First-principles data

MACE-MPA-0 (machine-learned potential) run on Ni3Au2CuSn6(11-20) surface (No. 162), 7.0 Å film finished: E_surf = 0.7 J/m²
GGA-PBEsol run on La2PtCuGe4 (Amm2), (010) surface, 8.7 Å film finished: E_surf = 1.2 J/m²
GGA-PBEsol run on PbS (P21/m), (010) surface, 6.0 Å film finished: E_surf = 0.4 J/m²
r²SCAN+D3(BJ) run on TiMoCu(100) surface (No. 129), 6.2 Å film finished: E_surf = 3.3 J/m²
LDA run on Al2AsBi(110) surface (No. 122), 10.6 Å film finished: E_surf = 0.7 J/m²
r²SCAN+D3(BJ)-ATM+SOC run on Hf2TiMoN2(010) surface (No. 38), 7.5 Å film finished: E_surf = 2.9 J/m²
MS-B86bl run on ordered Ga0.5Al0.5Bi(110) surface (No. 122), 9.0 Å film (remark: doubtful: it includes the strain energy of another functional's geometry) finished: E_surf = 0.4 J/m²
r²SCAN+rVV10 run on Hf2NiAsP(10-10) surface (No. 194), 6.5 Å film (remark: doubtful: it includes the strain energy of another functional's geometry) finished: E_surf = 2.1 J/m²
r²SCAN run on Y5Bi4S (I4/m), (001) surface, 9.2 Å film finished: E_surf = 0.5 J/m²
EAM (force field) run on Pd2AuCu3 (P4/mmm), (110) surface, 8.6 Å film finished: E_surf = 1.4 J/m²
rev-vdW-DF2 run on MoIr2Al (P4/mmm), (110) surface, 8.0 Å film (remark: doubtful: it includes the strain energy of another functional's geometry) finished: E_surf = 3.1 J/m²
r²SCAN run on wilkmanite (Ni3Se4), (001) facet, 10.5 Å film finished: E_surf = 0.9 J/m²
r²SCAN run on ScNbCo2 (P4/mmm), (110) surface, 8.6 Å film (remark: doubtful: it includes the strain energy of another functional's geometry) finished: E_surf = 2.0 J/m²
r²SCAN+rVV10 run on MgMnAu2(110) surface (No. 225), 4.5 Å film (remark: doubtful: it includes the strain energy of another functional's geometry) finished: E_surf = 1.2 J/m²
HSE run on hexagonal Gd2O2S (P-3m1), (10-11) surface, 8.9 Å film (remark: doubtful: it includes the strain energy of another functional's geometry) finished: E_surf = 1.7 J/m²
r²SCAN run on Sc2RhPd(110) surface (No. 123), 9.0 Å film finished: E_surf = 1.4 J/m²
PET-OMAD-S (machine-learned potential) run on RuIr4(100) surface (No. 87), 6.0 Å film finished: E_surf = 3.5 J/m²
GGA-PBEsol run on MnFeSn4(100) surface (No. 97), 6.5 Å film finished: E_surf = 1.1 J/m²
BEEF-vdW run on LaFeSi2(100) surface (No. 63), 4.1 Å film (remark: doubtful: it includes the strain energy of another functional's geometry) finished: E_surf = 1.6 J/m²
PET-OMat-S (machine-learned potential) run on Ru2NiCu5(11-20) surface (No. 156), 3.9 Å film finished: E_surf = 2.0 J/m²
HSE run on TaVWSi6 (Fmm2), (010) surface, 4.0 Å film (remark: doubtful: it includes the strain energy of another functional's geometry) finished: E_surf = 2.4 J/m²
PET-OMat-S (machine-learned potential) run on Sc3Zn4Al2(001) surface (No. 12), 14.5 Å film finished: E_surf = 1.1 J/m²
WC run on BiGaTeO6(11-20) surface (No. 149), 10.4 Å film (remark: doubtful: it includes the strain energy of another functional's geometry) finished: E_surf = 1.3 J/m²
PBEsol+U run on SrCoAsO6(11-20) surface (No. 149), 4.9 Å film (remark: doubtful: it includes the strain energy of another functional's geometry) finished: E_surf = 0.7 J/m²